compound & symmetry & method & volume per atom [Å^3/atom] \\
\hline
AgCuZnSiTe4 & I-4 & HSE06 & 28.5 \\
Co5Al4Si & P4/mmm & r2SCAN & 11.1 \\